Calculated properties

Formula & System & Functional & Remark & Principal ²⁷Al hyperfine coupling of smallest magnitude [MHz] & Intermediate-magnitude principal component of A(²⁷Al) [MHz] & Largest-magnitude principal value of the ²⁷Al hyperfine tensor [MHz] \\
\hline
corundum (aluminum(III) oxide) & aluminum-site silicon neighboring aluminum-site yttrium, charge 0, spin 1/2, about C3 symmetry, nucleus: Al with 6 O at 1.77 to 2.11 Å, 2.91 Å from the atom with the most spin, mean of 3 alike & HSE06 & this charge is never the stable one; the isotropic part lacks core polarization & -2.76 & -4.15 & -4.73 \\
aluminium nitride & aluminum-site boron neighboring aluminum-site calcium, charge 0, spin 1/2, about Cs symmetry, nucleus: Al with 4 N at 1.88 to 1.90 Å, 4.59 Å from the atom with the most spin, mean of 2 alike & HSE06 & the isotropic part lacks core polarization & 2.08 & 2.10 & 5.51 \\